{"compound": "Ta2ZnAl", "space_group": "Amm2, orthorhombic", "system": "(001)-plane biaxial strain: +3%", "method": "LDA (VWN)", "density of states within about 0.2 eV of the Fermi level [states/eV per atom]": 0.502, "mean Fermi velocity [10⁵ m/s]": 3.687}
{"compound": "ordered Sn0.6Si0.4", "space_group": "Imm2, orthorhombic", "system": "uniaxial strain ε = -0.5% along [010]", "method": "r2SCAN+D3(BJ)", "density of states within about 0.2 eV of the Fermi level [states/eV per atom]": 0.040}
{"compound": "ordered Mg0.5Zn0.5Cu", "space_group": "Cmmm, orthorhombic", "system": "using the MgPd2Zn cell parameters", "method": "r2SCAN+SOC", "density of states within about 0.2 eV of the Fermi level [states/eV per atom]": 0.284, "mean Fermi velocity [10⁵ m/s]": 11.14}
{"compound": "NbMoSi4", "space_group": "P4/mmm, tetragonal", "method": "WC", "density of states within about 0.2 eV of the Fermi level [states/eV per atom]": 0.248}
{"compound": "Ti3Ge", "space_group": "Cmcm", "method": "r2SCAN+rVV10", "density of states within about 0.2 eV of the Fermi level [states/eV per atom]": 0.743}
{"compound": "WIr3", "space_group": "Pm-3m", "method": "r2SCAN+rVV10", "density of states within about 0.2 eV of the Fermi level [states/eV per atom]": 0.668, "mean Fermi velocity [10⁵ m/s]": 4.755}
{"compound": "Sc3Zr", "space_group": "Pm-3m, cubic", "method": "r²SCAN", "density of states within about 0.2 eV of the Fermi level [states/eV per atom]": 1.566, "Drude plasma energy (mean over directions) [eV]": 2.635, "resistivity times mean free path, ρλ (mean over directions) [10⁻¹⁶ Ω m²]": 14.95}
{"compound": "In4SSe3Te2", "space_group": "R3m, rhombohedral", "system": "using the Sb4SSe3Te2 cell parameters", "method": "LDA", "density of states within about 0.2 eV of the Fermi level [states/eV per atom]": 0.234}
{"compound": "Ta5Cr", "space_group": "P-3m1, trigonal", "method": "GGA-PBEsol", "density of states within about 0.2 eV of the Fermi level [states/eV per atom]": 1.168, "shear modulus (Hill average) [GPa]": 64.48, "Young's modulus (Hill average) [GPa]": 175.5, "elastic constant C11 [GPa]": 292.3, "elastic constant C12 [GPa]": 176.4, "elastic constant C13 [GPa]": 166.7}
{"compound": "WMoIrCo", "space_group": "Pmmm", "method": "LDA", "density of states within about 0.2 eV of the Fermi level [states/eV per atom]": 0.552, "mean Fermi velocity [10⁵ m/s]": 5.930}
{"compound": "Ta5Pd", "space_group": "P4/mmm, tetragonal", "method": "GGA-PBEsol", "density of states within about 0.2 eV of the Fermi level [states/eV per atom]": 0.965, "shear modulus (Hill average) [GPa]": 60.10, "Young's modulus (Hill average) [GPa]": 164.8, "elastic constant C11 [GPa]": 276.5, "elastic constant C12 [GPa]": 206.2, "elastic constant C13 [GPa]": 170.4}
{"compound": "HfZr2TiN2", "space_group": "Amm2, orthorhombic", "method": "LAK", "density of states within about 0.2 eV of the Fermi level [states/eV per atom]": 0.441}
{"compound": "PdPtAgGa", "space_group": "I4/mmm, tetragonal", "system": "(001) biaxial strain, ε∥ = +2%, ε⊥ = 0", "method": "vdW-DF-cx", "density of states within about 0.2 eV of the Fermi level [states/eV per atom]": 0.300}
{"compound": "In3NPSb", "space_group": "P3m1, trigonal", "method": "HSE", "density of states within about 0.2 eV of the Fermi level [states/eV per atom]": 0.118}
{"compound": "YAg3P", "space_group": "P4mm", "method": "r²SCAN", "density of states within about 0.2 eV of the Fermi level [states/eV per atom]": 0.346, "Drude plasma energy (mean over directions) [eV]": 4.537, "Drude plasma energy (in the basal plane) [eV]": 4.468, "Drude plasma energy (along c) [eV]": 4.671, "resistivity times mean free path, ρλ (mean over directions) [10⁻¹⁶ Ω m²]": 17.34, "resistivity times mean free path, ρλ (in the basal plane) [10⁻¹⁶ Ω m²]": 16.46}
{"compound": "ordered Sn0.5Ge1.5C", "space_group": "P3m1, trigonal", "system": "(0001)-plane biaxial strain: +1.6%", "method": "r2SCAN+D3(BJ)", "density of states within about 0.2 eV of the Fermi level [states/eV per atom]": 0.108}
{"compound": "Ga2NSb", "space_group": "Cm, monoclinic", "method": "r²SCAN", "density of states within about 0.2 eV of the Fermi level [states/eV per atom]": 0.177}
{"compound": "WMoTaC3", "space_group": "P-6, hexagonal", "method": "GGA-PBEsol", "density of states within about 0.2 eV of the Fermi level [states/eV per atom]": 0.388, "shear modulus (Hill average) [GPa]": 228.6, "Young's modulus (Hill average) [GPa]": 566.3, "elastic constant C11 [GPa]": 622.7, "elastic constant C12 [GPa]": 225.8, "elastic constant C13 [GPa]": 173.8}
{"compound": "V3Mo3Ge2", "space_group": "R32, rhombohedral", "method": "r²SCAN", "density of states within about 0.2 eV of the Fermi level [states/eV per atom]": 0.400}
{"compound": "zinc blende CoN", "method": "AM05", "density of states within about 0.2 eV of the Fermi level [states/eV per atom]": 0.703, "mean Fermi velocity [10⁵ m/s]": 5.087}
{"compound": "In5N4As", "space_group": "I-4m2, tetragonal", "method": "r²SCAN", "density of states within about 0.2 eV of the Fermi level [states/eV per atom]": 0.122}
{"compound": "NiB", "space_group": "Cmcm", "method": "r²SCAN", "density of states within about 0.2 eV of the Fermi level [states/eV per atom]": 0.270, "mean Fermi velocity [10⁵ m/s]": 4.831, "shear modulus (Hill average) [GPa]": 121.8, "Young's modulus (Hill average) [GPa]": 318.6, "Poisson's ratio (Hill average)": 0.308, "longitudinal speed of sound in a polycrystal [km/s]": 7.749}
{"compound": "Mo3As", "space_group": "Pm-3n, cubic", "method": "r2SCAN+SOC", "remark": "doubtful", "density of states within about 0.2 eV of the Fermi level [states/eV per atom]": 0.625}
{"compound": "Hf5Mg", "space_group": "P4/mmm, tetragonal", "method": "TM", "density of states within about 0.2 eV of the Fermi level [states/eV per atom]": 1.067}
{"compound": "WNi4", "space_group": "I4/m, tetragonal", "system": "uniaxial strain ε = +2% along [100]", "method": "optB88-vdW", "density of states within about 0.2 eV of the Fermi level [states/eV per atom]": 0.896}
{"compound": "NiInSn", "space_group": "Ima2, orthorhombic", "system": "using the AgInSn cell parameters", "method": "r²SCAN", "density of states within about 0.2 eV of the Fermi level [states/eV per atom]": 0.690}
{"compound": "Ta2Nb2CN", "space_group": "P3m1, trigonal", "system": "(11-20)-plane biaxial strain: +1%", "method": "HSE", "density of states within about 0.2 eV of the Fermi level [states/eV per atom]": 0.317, "energy relative to the unstrained cell [meV/atom]": 4.399, "mean in-plane stress, positive in tension [GPa]": 5.160}
{"compound": "HfPtZn2", "space_group": "F-43m", "method": "TM", "density of states within about 0.2 eV of the Fermi level [states/eV per atom]": 0.381, "mean Fermi velocity [10⁵ m/s]": 4.220}
{"compound": "GeSe2", "space_group": "R-3m, rhombohedral", "system": "using the HfSe2 cell parameters", "method": "rVV10", "density of states within about 0.2 eV of the Fermi level [states/eV per atom]": 0.689, "mean Fermi velocity [10⁵ m/s]": 2.899}
{"compound": "Cu3AuAl4", "space_group": "P4/mmm, tetragonal", "system": "using the Rh3AuAl4 cell parameters", "method": "HSE", "density of states within about 0.2 eV of the Fermi level [states/eV per atom]": 0.271}
{"compound": "Nb3Ru4Mo", "space_group": "P4/mmm", "method": "r2SCAN+SOC", "density of states within about 0.2 eV of the Fermi level [states/eV per atom]": 1.253}
{"compound": "SrLaSi2", "space_group": "Pmc21, orthorhombic", "method": "r²SCAN", "density of states within about 0.2 eV of the Fermi level [states/eV per atom]": 0.772}